First-principles data

crystal & space group & functional & wavenumber ν̃ of the most intense IR line [cm^-1] & IR intensity of the most intense mode [km/mol] & total IR intensity [km/mol] & highest LO frequency of the IR-active modes [cm^-1] \\
\hline
CuGdO$_{2}$ & P6$_{3}$/mmc & DFT-PBEsol & 298 & 1318 & 2144 & 702 \\
Ba$_{4}$GeSiS$_{8}$ & Pmc2$_{1}$ & r²SCAN+rVV10 and r²SCAN & 532 & 639 & 5167 & 554 \\
ZnCaBaSe$_{3}$ & Cmcm & r²SCAN+rVV10 and r²SCAN & 146 & 215 & 1245 & 260 \\
Gd$_{2}$O$_{2}$Se & P-3m1 & r²SCAN and HSE06 & 331 & 2048 & 3656 & 551 \\
SnFeLaSrO$_{6}$ & Pc & r²SCAN+U and HSE06 & 252 & 923 & 9328 & 705 \\
MoTaMnO$_{6}$ & P4$_{2}$nm & r²SCAN+U and HSE06 & 492 & 4596 & 16399 & 843 \\
Ti$_{2}$Ho$_{2}$O$_{7}$ & Fd-3m & DFT-r2SCAN & 369 & 4905 & 18870 & 728 \\
Tl$_{2}$C$_{2}$O$_{4}$ & P2$_{1}$/c & DFT-r2SCAN & 1579 & 2476 & 4448 & 1648 \\